{"formula": "KSc(SO4)2", "sg": "R3", "xc": "PBE0", "total magnetic moment per atom [μB per atom]": 0.0}
{"formula": "Ca2RhNbO6", "sg": "P21/c", "xc": "r²SCAN", "total magnetic moment per atom [μB per atom]": 0.0}
{"formula": "K2PtCl6-type Rb2PbCl6", "xc": "HSE06", "total magnetic moment per atom [μB per atom]": 0.0}
{"formula": "Sr2FeTaO6", "sg": "P21/c", "xc": "r²SCAN", "total magnetic moment per atom [μB per atom]": 0.0}
{"formula": "TiVMn", "sg": "P4/nmm", "xc": "r²SCAN", "total magnetic moment per atom [μB per atom]": 0.0}
{"formula": "Co2NiPt", "sg": "Imma", "xc": "r²SCAN", "total magnetic moment per atom [μB per atom]": 1.2}
{"formula": "full-Heusler Fe2TiGe", "xc": "r²SCAN", "total magnetic moment per atom [μB per atom]": 0.0}
{"formula": "Gd2NiO4", "sg": "I4/mmm", "xc": "PBE", "total magnetic moment per atom [μB per atom]": 0.0}
{"formula": "LiYS2", "sg": "R-3m", "xc": "r²SCAN", "total magnetic moment per atom [μB per atom]": 0.0}
{"formula": "Na3Cu2O4", "sg": "P21/c", "xc": "r²SCAN", "total magnetic moment per atom [μB per atom]": 0.0}
{"formula": "MnWCl5", "sg": "C2/m", "xc": "r²SCAN+U+rVV10", "total magnetic moment per atom [μB per atom]": 0.0}
{"formula": "MgIn2S4", "sg": "P3m1", "xc": "r²SCAN+rVV10", "total magnetic moment per atom [μB per atom]": 0.0}